DFT results

[r2SCAN+rVV10] RbCaPu2Cl8 in P2/m: net magnetization = 0.35 T, spin polarization at E_F = 100 %
[r2SCAN+rVV10] Au2ReCl8 in P-1: net magnetization = 0.060 T, spin polarization at E_F = 7 %